DFT results

## tetragonal MoSi₂ (moly disilicide) (I4/mmm, No. 139), unsupported (110) film with a thickness of 0.91 nm, made, 4 atomic layers, 300 K, current along [1-1-1]
RPBE on rescaled r²SCAN geometries results
remark: not checked against measurements
ballistic conductance per width G/W at -0.2 eV relative to the Fermi level: 6.62 G₀/nm
ballistic conductance per width G/W at -0.1 eV relative to the Fermi level: 5.63 G₀/nm
ballistic conductance per width G/W at +0.1 eV relative to the Fermi level: 4.43 G₀/nm
ballistic conductance per width G/W at +0.2 eV relative to the Fermi level: 5.05 G₀/nm

## hexagonal MoP (molybdenum monophosphide) (P6̄m2, No. 187), unsupported (0001) film with a thickness of 1.43 nm, made, 9 atomic layers, both faces Mo-terminated, 300 K, current along [1-100]
PBEsol on rescaled r²SCAN geometries results
remark: not checked against measurements
ballistic conductance per width G/W at -0.2 eV relative to the Fermi level: 14.0 G₀/nm
ballistic conductance per width G/W at -0.1 eV relative to the Fermi level: 12.7 G₀/nm
ballistic conductance per width G/W at +0.1 eV relative to the Fermi level: 10.8 G₀/nm
ballistic conductance per width G/W at +0.2 eV relative to the Fermi level: 11.1 G₀/nm

## cubic Ta (elemental tantalum) (Im3̄m, No. 229), unsupported (110) film with a thickness of 3.04 nm, made, 13 atomic layers, 300 K, current along [1-1-1]
PBEsol + non-self-consistent spin-orbit coupling on rescaled r²SCAN geometries results
remark: not checked against measurements; a lower magnetic state may have been missed
ballistic conductance per width G/W at -0.2 eV relative to the Fermi level: 60.7 G₀/nm
ballistic conductance per width G/W at -0.1 eV relative to the Fermi level: 59.0 G₀/nm
ballistic conductance per width G/W at +0.1 eV relative to the Fermi level: 51.9 G₀/nm
ballistic conductance per width G/W at +0.2 eV relative to the Fermi level: 49.1 G₀/nm

## cubic Cu (copper) (Fm3̄m, No. 225), unsupported (111) film with a thickness of 1.45 nm, made, 7 atomic layers, 300 K, current along [10-1]
r2SCAN results
remark: not checked against measurements
ballistic conductance per width G/W at -0.2 eV relative to the Fermi level: 21.8 G₀/nm
ballistic conductance per width G/W at -0.1 eV relative to the Fermi level: 22.2 G₀/nm
ballistic conductance per width G/W at +0.1 eV relative to the Fermi level: 22.7 G₀/nm
ballistic conductance per width G/W at +0.2 eV relative to the Fermi level: 22.6 G₀/nm